Simulation summary

La4Os6O19 in I23 was studied in PBEsol, where its density equals 9.05 g/cm³, its energy above competing phases equals -17 meV/atom and its states at Fermi level equals 0.51 per eV per atom.
The (111) surface of Mg2Si in Fm-3m was studied in r2SCAN, where its surface energy equals 0.67 J/m².
Within r2SCAN, HfVSi in P4/nmm, tetragonal is found to have a bulk modulus of 171 GPa.
The (211) surface of BaO₃ in P4̄2₁m, tetragonal was studied in r2SCAN (remark: may be polar), where its surface energy equals 0.71 J/m².
ZnAl₂Se₂S₂ in C2, monoclinic was studied in HSE06, where its calculated band gap equals 3.50 eV.
Within r2SCAN, CsK₂AlO₃ in C2/m, monoclinic is found to have a net magnetic moment of 0.00 μB per atom.
BaSF in C2/m, monoclinic was studied in r2SCAN, where its net magnetic moment equals 0.00 μB per atom.
Within r²SCAN+rVV10, CuInSiTe₄ in I4̄, tetragonal is found to have a shear modulus of 18 GPa and a Young's modulus of 46 GPa.